When the (021) surface of Gd3Pt (Pnma) is calculated with r2SCAN, the work function is 3.2 eV.
When the Ga3Mn2 (150) surface (Cmmm, No. 65) is calculated with r2SCAN, the work function is 4.4 eV.